Simulation summary

According to PBEsol, C2Lu2O7 in C2/m has an E_f of -2.20 eV/atom.